DFT results

| formula | system | theory | remark | out-of-plane polar offset Δz(cation–anion) at cation plane 8 [Å] | out-of-plane polar offset Δz(cation–anion) at cation plane 9 [Å] |
|---|---|---|---|---|---|
| a shorted capacitor of polar (Pca21) Hf0.5Zr0.5O2 (001) between Ta-ended TaN(111) electrodes | 10 cation planes thick, ordered alloy, rock-salt TaN strained to fit the film, abrupt single-domain model, polarization counted from cubic fluorite, planes counted from the interface that the polarization points away from | r2SCAN+rVV10 | not checked against measurements; an electrode reconstructed | 0.32 | 0.32 |